DFT results

bare Ru(0001) versus amorphous Ta2O5 with 4.7 OH per nm², initial uptake of tricarbonyl(trimethylenemethane)ruthenium after the inhibitor aniline (100 Pa; a full layer wherever it stays), precursor at 10 Pa | transition-state theory on r²SCAN+rVV10 (no better than guessing on published processes) (remark: this method missed its lab check on sticking probabilities; first steps on ideal surfaces, not a film's selectivity; one patch of a glass that a learned potential made; the slab has a lower form; this approach missed its lab check on selectivity; uptake on Ru(0001) may be too high; uptake on Ta2O5 may be too low) | log10 of the uptake rate on Ru(0001) over that on Ta2O5 (250 °C) 24.0 | log10 of the uptake rate on Ru(0001) over that on Ta2O5 (350 °C) 20.9